First-principles data

Compound  Space group  System  Functional  Work function [eV]
Ti2Cu3Al(100) surface  Cmmm  4.1 Å thin film  PBEsol  4.44
ZrCoSi(010) surface  P21/m  7.5 Å thin film  LDA  4.46